Calculated properties

## gaseous V(SiClF2)Cl3
ωB97X-D3(BJ) results
dipole moment μ: 2.17 D

## Fe adatom on Re(0001)
DFT (PBEsol) results
remark: the same calculation in r2SCAN+rVV10 missed its lab check on barriers
E<sub>d</sub> (hopping, easiest direction): 0.259 eV

## polar orthorhombic (Pca21) Hf0.5Zr0.5O2 with Al on 6.25% of the cation sites and H on 3.12% of the anion sites, stress-free, one quasi-random Hf15Zr15Al2O62H2 cell, single domain, axis 1 the long one and 3 along the polarization as counted from fluorite
r2SCAN+rVV10 results
remark: not checked against measurements
piezoelectric coefficient e<sub>33</sub>: -1.54 C m⁻²
piezoelectric coefficient e<sub>31</sub>: -1.61 C m⁻²
piezoelectric coefficient e<sub>32</sub>: -1.53 C m⁻²
piezoelectric coefficient e<sub>15</sub>: -0.27 C m⁻²
piezoelectric coefficient e<sub>24</sub>: 0.75 C m⁻²

## a-In–Ga–Zn–O with cation ratio In:Ga:Zn = 5:1:6, O atom (bonded to 1 In, 1 Ga and 1 Zn; 3.06 Å from the defect) at interstitial H (charge -1; as a hydroxyl; nearest metals Zn at 2.6 Å, In at 2.7 Å, Ga at 2.8 Å, Zn at 2.8 Å and In at 2.8 Å)
HSE06 on r2SCAN geometries results
remark: such values missed their lab check; a learned potential made the glass; it may ionize in a larger cell; metals trap two of the electrons, and in HSE06 such forms are almost never as stable as charge +1
nuclear quadrupole coupling constant C_Q of ¹⁷O: 4.48 MHz

## Si-site Co at the symmetric tilt grain boundary with (114) boundary plane and [1-10] tilt axis in C11b WSi<sub>2</sub>, one solute atom per 0.82 nm²
r2SCAN meta-GGA results
remark: not checked against measurements; may not be fully relaxed; the fracture surfaces are metastable
effect of solute on work of separation, per solute atom, Rice-Wang (positive = cohesion-enhancing, negative = embrittling), without solute rearrangement to other surface sites: 1.74 eV
ΔW<sub>sep</sub> (solute at its as-cleaved surface site): 0.34 J/m^2
solute segregation energy to the free surface of WSi<sub>2</sub>, substitutional bulk reference, no migration to another surface site after cleavage (negative favours segregation): -0.54 eV

## bare wurtzite ZnO(10-10), surface Zn atom (bonded to 3 O, and to F of the adsorbate; 0.2 Å above the adsorbate-free surface's top heavy atom; one of 2 alike) beside reacted ClF3 (split into ClF2 (on O and Zn) and F (on Zn)), coverage 0.75 per nm²
PBEsol ΔSCF on r2SCAN+rVV10 geometries results
remark: its lab check passed, but had no case like this; its calibration, in a metal, may not carry over; other products may be lower
binding energy E<sub>b</sub> of the zinc 2p3/2 level with respect to the vacuum level of the surface without adsorbates (calibrated to one measured line): 1026.78 eV

## Al(CH<sub>3</sub>)<sub>2</sub> adsorbate on the Al<sub>3</sub>Sc(111) slab with mixed Al–Sc termination and a pre-existing Br adlayer of 8.6 atoms/nm², 1.16 nm² cell
RPBE//rev-vdW-DF2 results
remark: the same calculation in rev-vdW-DF2 missed its lab check on clean surfaces; the layer rearranges into a higher form than its reference, and a lower one may exist; an adsorbed state may be short-lived; it binds differently on the clean surface
change in adsorbate binding energy from the clean surface (positive = weakened, negative = strengthened): 0.22 eV

## diamond-cubic germanium (space group Fd-3m), substitutional Pt atom, at the measured lattice, charge -1, spin 1/2, about Cs symmetry, nucleus: Ge with 1 Pt at 2.39 Å and 3 Ge at 2.44 to 2.49 Å, 2.39 Å from the atom with the most spin, mean of 2 alike
HSE06 hybrid DFT results
remark: sensitive to the k-mesh; rough, as it's sensitive to the k-mesh; the isotropic part lacks core polarization
⁷³Ge hyperfine principal value A<sub>1</sub> (ordered by increasing magnitude): -53.0 MHz
⁷³Ge A-tensor principal component (second largest in magnitude): -53.8 MHz
largest-magnitude principal value of the ⁷³Ge hyperfine tensor: -69.5 MHz

## a-In–Ga–Zn–O with cation ratio In:Ga:Zn = 3:2:1, O atom (bonded to 2 In and 1 Ga at 1.85 to 2.19 Å), defect-free, quenched sample 3
HSE06 on r2SCAN geometries results
remark: such values missed their lab check; a learned potential made the glass
nuclear quadrupole coupling constant C_Q of ¹⁷O: 3.50 MHz

## cobalt (Co) (space group Fm-3m), freestanding nanowire (growth direction [110], diameter 0.87 nm), 14 atoms per repeat
RPBE on rescaled PBEsol geometries results
remark: a lower magnetic state may have been missed
DOS at E<sub>F</sub>: 0.838 states/(eV atom)

## wurtzite AlN (space group P63mc), Li on Al's site next to Ti on Al's site, charge 0, spin 1/2, about Cs symmetry, nucleus: N with 4 Al at 1.89 to 1.91 Å, 2.88 Å from the atom with the most spin, mean of 2 alike
HSE06 hybrid DFT results
a<sub>iso</sub>(¹⁴N): 3.59 MHz
axial part b of the ¹⁴N hyperfine interaction (A∥ = a<sub>iso</sub> + 2b): 2.47 MHz
C<sub>Q</sub>(¹⁴N): 0.20 MHz
electric field gradient asymmetry parameter: 0.43
spin density integrated over the atom's Voronoi cell: 0.042 electrons
s-projected spin magnetization within the atom's PAW sphere: 0.002 electrons

## a-La<sub>2</sub>Si<sub>2</sub>O<sub>7</sub>, one Ne atom, at one cell's bottleneck, in a ring of 3 La, 1 Si and 4 O atoms, centred 1.3 Å from the nearest atom of the undisturbed glass, closest contact Ne to O 2.42 Å
r2SCAN on r2SCAN+rVV10 geometries results
remark: not checked against measurements; a learned potential made the glass; bonds of the glass change
bottleneck energy of the easiest permeation path through the glass, relative to the permeant in vacuum: 1.51 eV

## GaN(0001), 3/4 OH- and 1/4 H<sub>2</sub>O-terminated at the surface Ga atoms, reaction O-H* + InMe3 → O-InMe2* + CH4 (first ligand exchange), 1.05 nm² cell
ωB97M-V//r2SCAN+rVV10 results
remark: not checked against measurements; other bonds change too; the polar slab has an unscreened field
adsorption energy before reaction (negative if bound): -0.93 eV
net reaction energy including product desorption, from separated reactants to separated products: -2.09 eV
ΔE<sub>rxn</sub> from the separated reactants to the adsorbed products, prior to desorption: -2.30 eV
desorption energy of the volatile product: 0.22 eV

## a-In–Ga–Zn–O with cation ratio In:Ga:Zn = 1:3:2, Zn atom (bonded to 4 O; 2.82 Å from the defect) at interstitial H (charge -1; as a hydroxyl; nearest metals Zn at 2.4 Å, Zn at 2.4 Å, Zn at 2.4 Å, Ga at 2.6 Å and In at 2.7 Å)
r2SCAN meta-GGA results
remark: such values missed their lab check; a learned potential made the glass; metals trap two of the electrons, and in HSE06 such forms are almost never as stable as charge +1; includes a lasting rearrangement of the glass
zinc-67 quadrupolar coupling C_Q: 8.8 MHz
quadrupolar asymmetry parameter η<sub>Q</sub>: 0.56

## C-type yttrium oxide, Al-for-Y substitution, on the Y site with 6 O neighbours at a mean 2.28 Å, net spin 0 μB at charge 0 and 1 μB at charge -1
DD-r2SCAN results
remark: from an extrapolated curve; such values missed their lab check
structural relaxation energy of the q = -1 state from the atomic positions of the q = 0 state: 1.20 eV
HR factor, q = -1, starting at the q = 0 geometry: 31

## ZnO:Re (P63mc, [Re] = 1.2×10²¹ cm⁻³, 2.78% of Zn sites), periodic array of neutral dopants, at the undoped r2SCAN lattice, site symmetry 1
r2SCAN meta-GGA results
remark: not checked against measurements; another form is close in energy, and other methods may prefer it
average linear lattice strain if the cell were allowed to relax: 0.225 %
(c − c₀)/c₀ expected on cell optimisation: 0.232 %
eigenstrain perpendicular to the c axis: 0.222 %
lattice strain Δa/a<sub>0</sub> normalised by the number of dopant atoms per unit volume: 1.92 Å^3
calculated lattice-strain component of ΔE<sub>g</sub> upon doping: -0.010 eV

## amorphous In-Ga-Zn oxide (In:Ga:Zn = 2:1:3), O atom (bonded to 1 In, 1 Ga and 2 Zn at 1.92 to 2.17 Å), defect-free, quenched sample 6
r2SCAN meta-GGA results
remark: such values missed their lab check; a learned potential made the glass
nuclear quadrupole coupling constant C_Q of ¹⁷O: -2.45 MHz
quadrupolar asymmetry parameter η<sub>Q</sub>: 0.58

## aqueous-phase attack of the H<sub>2</sub>PO<sub>4</sub>⁻ ion that cleaves the Si–N bond of Si(NH<sub>2</sub>)(OH)<sub>2</sub>-N(SiH<sub>3</sub>)<sub>2</sub> (a cluster representing silicon nitride), 3 further explicit waters, etchant at 1 mol/L, associative path
ωB97M-V/SMD//B3LYP-D4 results
remark: this method missed its lab check
electronic energy of the exit-channel complex relative to the separated-reactant asymptote: -80.9 kJ mol⁻¹

## scission of surface-bound Rh(CH<sub>2</sub>CHCH<sub>2</sub>)(CO)<sub>2</sub> into surface-bound Rh(CO)<sub>2</sub> and CH<sub>2</sub>CHCH<sub>2</sub> on Rh(211) predosed with O to 7.5 atoms/nm², 1.07 nm² cell
rev-vdW-DF2 results
remark: this method missed its lab check on clean surfaces' barriers; the layer rearranges into a higher form than its reference, and a lower one may exist
forward barrier E<sub>a</sub>,fwd, referenced to the adsorbed reactant: 0.29 eV
apparent activation energy relative to the gas-phase reactant: -2.16 eV

## interstitial oxygen near the interfaces of SiO<sub>2</sub> with the two polar faces of Al<sub>0.25</sub>Ga<sub>0.75</sub>N, 0.4 Å into the amorphous SiO2 from interface 2, the N face, (000-1), of Al0.25Ga0.75N against SiO2, bonded to 1 N + 1 Si at charge +1, bonded to 1 Al + 1 Ga + 1 Si at charge -2
r2SCAN meta-GGA results
remark: one site in one model; shallow levels aren't counted; includes a wider rearrangement of the stack
charge state with minimum formation energy at the Al<sub>0.25</sub>Ga<sub>0.75</sub>N VBM: 1 e
equilibrium charge state with E<sub>F</sub> at the conduction band edge of Al<sub>0.25</sub>Ga<sub>0.75</sub>N: -2 e

## reaction [Ba(H<sub>2</sub>O)<sub>9</sub>]²⁺ + NH<sub>3</sub> ⇌ [Ba(NH<sub>3</sub>)(H<sub>2</sub>O)<sub>8</sub>]²⁺ + H<sub>2</sub>O in aqueous solution
PBE0-D3(BJ)/SMD//B3LYP-D4 with 12 explicit outer waters results
remark: the same calculation in ωB97M-V/SMD missed its lab check; the method's mean absolute error on like measurements is 3.3 log units
log stability constant (log₁₀ K) at 25 °C: 2.5

## additional C atom in a-Ti<sub>35</sub>Si<sub>22</sub>N<sub>43</sub>, mean over cells, without zero-point energy
PBEsol on rescaled r2SCAN geometries results
remark: not checked against measurements; a most stable site has a host atom moved to another place, and a lower one may have been missed; a site's energy may be too low, if the glass itself settled; a cell of the glass isn't fully settled; a learned potential made the glass
solution energy per atom at the lowest-energy site, referenced to diamond: -0.12 eV

## Si<sub>2</sub>N<sub>2</sub>O/Si(001) stack, N atom (bonded to 3 Si at 1.69 to 1.75 Å; 2.9 Å from the defect's centre; 3.6 Å into the amorphous Si2N2O from the interface) at an N vacancy (charge +1; 4.6 Å into the amorphous Si2N2O from the interface) in a stack
HSE06 ΔSCF results
remark: atoms' shifts narrowly missed their lab check; one small model of the interface
N 1s core-level shift relative to the same atom in the defect-free structure: 0.98 eV

## tetragonal strontium titanate, Cr-for-Ti substitution, charge 0, spin 1, about C1 symmetry, nucleus: O with 1 Ti at 1.90 Å, 1 Cr at 1.99 Å and 3 Sr at 2.68 to 2.77 Å, 1.99 Å from the atom with the most spin
HSE06 hybrid DFT results
remark: some of the distortion may be the host's own
¹⁷O HFC principal value A<sub>ii</sub> (lowest in magnitude): -1.64 MHz
¹⁷O principal hyperfine coupling constant (middle by magnitude): 3.22 MHz
principal component of A(¹⁷O) with the largest absolute value: 4.20 MHz
core-polarisation term of the isotropic ¹⁷O HFCC: -0.54 MHz

## zinc-blende gallium antimonide, Y-for-Ga substitution, neutral, Y relaxed off the site, like an interstitial beside a vacancy
DFT (PBEsol) results
remark: from a small supercell, whose images affect the defect strongly; the host's gap nearly or wholly closes in this functional
longitudinal force constant between Y and each of the 3 nearest Ga atoms neighboring it or its starting site: 3.0 eV/Å²
longitudinal force constant between Y and each of the 3 nearest Sb atoms neighboring it or its starting site: 4.1 eV/Å²
Y–Sb stretching force constant for the 4th to 6th nearest Sb among the neighbors of Y and of its initial site: 1.7 eV/Å²
k<sub>stretch</sub>(Y–Sb) for the 7th closest Sb to Y among those adjacent to it or to its initial site: 0.3 eV/Å²

## ScF<sub>3</sub>(100) at its fivefold site, reaction Sc* + F* + iPrOH(g) → Sc(OiPr)* + HF(g) at a top Sc atom (originally bonded to 5 F), 1.62 nm² cell
HSE06-D3(BJ)//r2SCAN+rVV10 results
remark: not checked against measurements; includes a rearrangement of the surface
ligand-uptake reaction energy: 0.26 eV

## wurtzite ZnO doped with 25% Ca on the cation sites, (0001) film at +2% biaxial strain, one quasi-random Zn36Ca12O48 cell, uniform polarization reversal through the layered hexagonal structure
r2SCAN meta-GGA results
remark: the same calculation in r2SCAN+rVV10 missed its lab check; real films switch at far lower fields
intrinsic switching field from the maximum slope of the energy path, forward: 14.5 MV/cm
backward-switching intrinsic E<sub>c</sub>, from the steepest gradient of the energy–polarization path: 13.9 MV/cm

## F-terminated m-HfO<sub>2</sub>(-111) (18.3 F nm⁻²), reaction Hf(NMe2)2* + 2 F* → Hf vacancy + HfF2(NMe2)2(g) at a top Hf atom (originally bonded to 6 F; already out on the surface, 6.3 Å from its lattice site), in a rebuilt form of the surface, 1.31 nm² cell
RPBE//r2SCAN+rVV10 results
remark: not checked against measurements; includes a rearrangement of the surface; the surface has many rebuilt forms, and lower ones may exist; the surface is metastable, as it has a lower form
desorption energy of the etching product: 0.11 eV

## 3C-SiC (space group F-43m), B on Si's site next to B on Si's site, 3C polytype, charge 0, Cs symmetry, local vibrational mode: the 3rd highest of 4, mostly of atoms other than the defect's B and B, in a phonon gap
r2SCAN meta-GGA results
remark: its lab check passed, but had no case like this
ν<sub>harm</sub>: 686 cm^-1
harmonic LVM frequency with the defect's B pair as ¹⁰B–¹⁰B instead of ¹¹B–¹¹B: 688 cm^-1

## MoS2, recoiling Mo atom, 2H polytype, bonded to 6 S, 150-atom cell at 0 K, at r2SCAN+rVV10's lattice, kicked along [-0.32 1 -0.68 -0.47], 16° from pointing at a bonded neighbour, on a line that passes 0.7 Å from the S atom 2.3 Å ahead, one trajectory after a recoil of 22.6 eV
r2SCAN molecular dynamics results
time of maximum potential energy: 207.4 fs
distance of the primary knock-on atom (PKA) from its initial position when the potential energy is highest: 3.96 Å
Mo–Mo distance of closest approach in the simulation cell: 2.46 Å
minimum Mo–S distance reached in the cell: 1.78 Å
S–S distance of closest approach in the simulation cell: 1.74 Å

## ligand-exchange pathway from ReF<sub>6</sub> + Zn(C<sub>2</sub>H<sub>5</sub>)<sub>2</sub> to Re(C<sub>2</sub>H<sub>5</sub>)F<sub>5</sub> + Zn(C<sub>2</sub>H<sub>5</sub>)F in the gas phase
ωB97M-V//ωB97X-D3(BJ) results
remark: not checked against measurements; strong spin-orbit coupling is left out
enthalpy of reaction at 298 K: -46.0 kJ mol⁻¹
reaction Gibbs free energy (T = 100 °C, p = 1 bar): -47.6 kJ mol⁻¹
reaction Gibbs free energy (T = 200 °C, p = 1 bar): -48.1 kJ mol⁻¹
reaction Gibbs free energy (T = 300 °C, p = 1 bar): -48.7 kJ mol⁻¹
reaction Gibbs free energy (T = 400 °C, p = 1 bar): -49.2 kJ mol⁻¹

## initially bare ZrN(100), after adsorbing 9.5 Cl per nm², reaction 1/2 Cl2(g) → Cl(surface), 0.84 nm² cell
rev-vdW-DF2//r2SCAN+rVV10 results
remark: not checked against measurements
mean ΔE<sub>rxn</sub> from zero up to this coverage: -2.62 eV
avg. reaction energy, initial coverage 7.2 nm⁻², final coverage as stated: -2.24 eV